DFT results

With LDA, we obtain for a (001) film of NiGe (about 12 Å thick) a mean density of states in a window of roughly ±0.2 eV centred on EF of 0.458 states/eV per atom.